{"compound": "otavite (cadmium carbonate)", "space_group": "R-3c", "method": "PBEsol", "static dielectric constant ε0": 10.1}
{"compound": "In₂ScN₃", "space_group": "P-3m1", "method": "PBEsol", "remark": "doubtful", "static dielectric constant ε0": 39.8}
{"compound": "ordered Zn₀.₂₅Cd₀.₇₅Se", "space_group": "Cm", "method": "PBEsol", "remark": "doubtful", "static dielectric constant ε0": 11.3}
{"compound": "HfNiGe", "space_group": "F-43m", "method": "PBEsol", "remark": "doubtful", "static dielectric constant ε0": 24.0}